Computed values

transition-state theory on HSE06-D3(BJ)//r²SCAN+rVV10 gives the reaction O-Zr(MeCp)2(OMe)* + O3 → O-Zr(MeCp)(OMe)(MeCpO3)* (oxidant's insertion; following O-H* + Zr(MeCp)2Me(OMe) → O-Zr(MeCp)2(OMe)* + CH4; the grafted Zr is bonded to one O of the surface) on α-cristobalite SiO2(101) with 4.9 single silanols per nm² (1.63 nm² cell) (remark: not checked against measurements; one determinant describes ozone poorly) a log10 of the rate coefficient in s⁻¹ for crossing the barrier out of the adsorbed state at 300 °C of 11.9 and a log10 of the rate coefficient in s⁻¹ for crossing the barrier out of the adsorbed state at 400 °C of 12.0.
transition-state theory on RPBE//r²SCAN+rVV10 predicts that the reaction O-H* + (O)2Zr(C5H5)(NMe2)* → (O)3Zr(C5H5)* + HNMe2 (later ligand exchange; following O-H* + ZrCp(NMe2)3 → O-Zr(C5H5)(NMe2)2* + HNMe2 and then O-H* + O-Zr(C5H5)(NMe2)2* → (O)2Zr(C5H5)(NMe2)* + HNMe2; the grafted Zr is bonded to three O of the surface) on hydroxylated α-Al₂O₃(0001) with 15.3 bridging OH per nm² (1.37 nm² surface cell) (remark: r2SCAN+rVV10 missed its lab check on barriers; a higher saddle may lie on the way; the proton has already passed before the step; the saddle may be that of another motion; the starting fragment isn't quite the equation's) has a log10 of the first-order rate constant for barrier crossing in 1/s at 100 °C of 9.8, a log10 of the first-order rate constant for barrier crossing in 1/s at 200 °C of 10.7, a log10 of the first-order rate constant for barrier crossing in 1/s at 300 °C of 11.3 and a log10 of the first-order rate constant for barrier crossing in 1/s at 400 °C of 11.7.
transition-state theory on HSE06-D3(BJ)//r²SCAN+rVV10 predicts that the etch step (*Ge)2(*GeH)GeF + HF(g) + NH3(g) → (*Ge)2GeF2 + *GeH2 + NH3(g) (HF breaking the Ge-Ge dimer bond, with NH3 as the proton's relay) on Ge(100)-(2×1), with one H on each dimer atom (1.28 nm² cell) (remark: r2SCAN+rVV10 missed its lab check on barriers) has a common logarithm of the rate coefficient in s⁻¹ for crossing the barrier from the adsorbed state at 25 °C of -2.9, a common logarithm of the rate coefficient in s⁻¹ for crossing the barrier from the adsorbed state at 250 °C of 3.9 and a common logarithm of the rate coefficient in s⁻¹ for crossing the barrier from the adsorbed state at 600 °C of 7.6.
transition-state theory on rev-vdW-DF2//r²SCAN+rVV10 predicts that the reaction TiCl4 → TiCl3* + Cl* (dissociative adsorption) on Pt(111) clean surface (surface cell area 1.07 nm²) (remark: r2SCAN+rVV10 missed its lab check on barriers; its electronic state is in doubt) has a log10 of the rate coefficient in s⁻¹ for crossing the barrier out of the adsorbed state at 100 °C of 9.3, a log10 of the rate coefficient in s⁻¹ for crossing the barrier out of the adsorbed state at 200 °C of 10.1, a log10 of the rate coefficient in s⁻¹ for crossing the barrier out of the adsorbed state at 300 °C of 10.7 and a log10 of the rate coefficient in s⁻¹ for crossing the barrier out of the adsorbed state at 400 °C of 11.0.
transition-state theory on ωB97M-V//r²SCAN+rVV10 gives the ligand transfer F* + B(CH3)3 → CH3* + BF(CH3)2, which hands CH3 to a top Zn atom (originally bonded to 5 F) on ZnF₂ surface with (110) orientation (surface unit cell of 1.65 nm²) (remark: r2SCAN+rVV10 missed its lab check on barriers; the products lie above the transition state) a log10 of the unimolecular rate constant in s⁻¹ at 150 °C, adsorbed state to transition state of -0.3, a log10 of the unimolecular rate constant in s⁻¹ at 250 °C, adsorbed state to transition state of 2.1 and a log10 of the unimolecular rate constant in s⁻¹ at 350 °C, adsorbed state to transition state of 3.8.
transition-state theory on ωB97M-V//r²SCAN+rVV10 predicts that the reaction OH* + H2S → SH* + H2O (surface group's replacement) on hydroxylated anatase TiO2(001), with 4.7 terminal OH per nm² (1.28 nm² cell) (remark: not checked against measurements; the products lie above the transition state) has a log10 of the rate coefficient in s⁻¹ for crossing the barrier out of the adsorbed state at 300 °C of 5.1 and a log10 of the rate coefficient in s⁻¹ for crossing the barrier out of the adsorbed state at 400 °C of 6.1.
transition-state theory on RPBE//r²SCAN+rVV10 predicts that the etch step (*N)2(*NH)SiH + HF(g) + H2O(g) → (*N)(*NH)SiHF + *NH + H2O(g) (HF breaking the Si-N back bond (to *N), with H2O as the proton's relay) on β-Si3N4(0001) with 6.0 Si-H and 6.0 NH per nm² (1.50 nm² cell) (remark: r2SCAN+rVV10 missed its lab check on barriers) has a common logarithm of the rate coefficient in s⁻¹ for crossing the barrier from the adsorbed state at 25 °C of -3.7.
transition-state theory on RPBE//r²SCAN+rVV10 predicts that the reaction Bi (second layer) + Si (top layer) → Bi (top layer) + Si (second layer) (direct exchange between the top two layers; the two bonded atoms swap places directly, with no adatom or vacancy to help) on clean Si(001)-2×1 (2.36 nm² cell) (remark: not checked against measurements) has a log10 k_int (k_int in s⁻¹, from an intermediate) at 400 °C of 9.4, a log10 k_int (k_int in s⁻¹, from an intermediate) at 600 °C of 10.3, a log10 k_int (k_int in s⁻¹, from an intermediate) at 800 °C of 10.9 and a log10 k_int (k_int in s⁻¹, from an intermediate) at 1000 °C of 11.2.
transition-state theory on HSE06-D3(BJ)//r²SCAN+rVV10 predicts that the etch step *HfCl2 + *O + HF(g) + HF(g) → *HfCl2-F + *O-H + HF(g), where F is shared with Hf (HF splitting its H-F bond over HfCl2 and O, with a second HF as the proton's relay) on chlorinated monoclinic HfO2(-111), with 2.3 terminal Cl and 6.9 bridging Cl per nm² (at a site where one Hf atom starts bonded to O at 1.98, O at 2.03, O at 2.06, O at 2.17, O at 2.31, Cl at 2.42, Cl at 2.73 Å, 1.31 nm² cell) (remark: not checked against measurements; a higher saddle may lie on the way; includes the strain of a crowded layer) has a log10 of the unimolecular rate constant in s⁻¹ at 25 °C, adsorbed state to transition state of -13.4, a log10 of the unimolecular rate constant in s⁻¹ at 250 °C, adsorbed state to transition state of -3.3 and a log10 of the unimolecular rate constant in s⁻¹ at 600 °C, adsorbed state to transition state of 2.1.
transition-state theory on ωB97M-V//r²SCAN+rVV10 predicts that the ligand transfer O* + SiF4 → O-SiF3* + F*, which hands F to a top Zr atom (originally bonded to 6 O) on pristine monoclinic ZrO₂(1̄11) (surface unit cell of 1.33 nm²) (remark: not checked against measurements; a higher saddle may lie on the way; the saddle covers only a later part of the step) has a log10 of the unimolecular rate constant in s⁻¹ at 150 °C, adsorbed state to transition state of 11.7, a log10 of the unimolecular rate constant in s⁻¹ at 250 °C, adsorbed state to transition state of 12.0 and a log10 of the unimolecular rate constant in s⁻¹ at 350 °C, adsorbed state to transition state of 12.2.
transition-state theory on HSE06-D3(BJ)//r²SCAN+rVV10 predicts that the reaction CH3* + H* → CH4(g) (recombinative desorption) at two top atoms that face each other across a trough (In-CH3 and N-H) on otherwise clean InN(10-10) (1.61 nm² cell) (remark: r2SCAN+rVV10 missed its lab check on barriers) has a log k (base 10, s⁻¹), 400 °C of 1.0, a log k (base 10, s⁻¹), 550 °C of 3.2 and a log k (base 10, s⁻¹), 700 °C of 4.7.
transition-state theory on HSE06-D3(BJ)//r²SCAN+rVV10 gives the reaction OH* + tBuOH → OtBu* + H2O (surface group's replacement) on hydroxylated bixbyite In₂O₃(111) with 3.4 bridging OH/nm² (surface cell area 1.78 nm²) (remark: not checked against measurements; the barrier may be largely the molecule's release from another site; the product isn't quite the equation's; the products lie above the transition state) a log10 of the rate coefficient in s⁻¹ for crossing the barrier out of the adsorbed state at 100 °C of 10.0, a log10 of the rate coefficient in s⁻¹ for crossing the barrier out of the adsorbed state at 200 °C of 10.5, a log10 of the rate coefficient in s⁻¹ for crossing the barrier out of the adsorbed state at 300 °C of 10.9 and a log10 of the rate coefficient in s⁻¹ for crossing the barrier out of the adsorbed state at 400 °C of 11.2.
transition-state theory on r²SCAN+rVV10 predicts that the etch step (*Ge)2(*SiF)GeF → (*Ge)2GeF2 + *Si (F moving from its neighbour; once the site has reacted with 1 F2) on adsorbate-free Si₀.₅Ge₀.₅(100)-p(2×2) (buckled dimers) (1.22 nm² supercell) (remark: this method missed its lab check on barriers; one random arrangement of the alloy) has a log10 of the first-order rate constant (s⁻¹) for crossing the reaction barrier at 25 °C of -27.9, a log10 of the first-order rate constant (s⁻¹) for crossing the reaction barrier at 250 °C of -10.2 and a log10 of the first-order rate constant (s⁻¹) for crossing the reaction barrier at 600 °C of -0.8.
transition-state theory on r²SCAN+rVV10 predicts that the reaction AlMe2* → AlMe* + Me* (further dissociation; following AlMe3 → AlMe2* + Me*; the grafted Al is bonded to three Co of the surface) on Co(0001) clean surface (surface cell area 0.84 nm²) (remark: not checked against measurements) has a log10 of the rate coefficient in s⁻¹ for crossing the barrier from the path's starting point at 100 °C of 10.6, a log10 of the rate coefficient in s⁻¹ for crossing the barrier from the path's starting point at 200 °C of 10.9, a log10 of the rate coefficient in s⁻¹ for crossing the barrier from the path's starting point at 300 °C of 11.0 and a log10 of the rate coefficient in s⁻¹ for crossing the barrier from the path's starting point at 400 °C of 11.1.
transition-state theory on HSE06-D3(BJ)//r²SCAN+rVV10 with a ωB97M-V cluster correction gives the reaction Ge2H6(g) → Ge2H5* + H* (dissociative adsorption) at the two atoms of the upper terrace's last dimer (bare Si and bare Si) on otherwise H-passivated Si(001)-2×1 surface with rebonded SB steps (surface cell area 4.73 nm²) (remark: r2SCAN+rVV10 missed its lab check on barriers) a log10 of the rate coefficient in s⁻¹ for crossing the barrier out of the adsorbed state at 800 °C of 11.1 and a log10 of the rate coefficient in s⁻¹ for crossing the barrier out of the adsorbed state at 1000 °C of 11.2.
transition-state theory on RPBE//r²SCAN+rVV10 gives the reaction Me* → CH2* + H* (ligand's decomposition on a metal; following CH4 → Me* + H) on Al(111) clean surface (surface cell area 1.10 nm²) a log k (base 10, s⁻¹), 100 °C of -12.1, a log k (base 10, s⁻¹), 200 °C of -7.0, a log k (base 10, s⁻¹), 300 °C of -3.6 and a log k (base 10, s⁻¹), 400 °C of -1.3.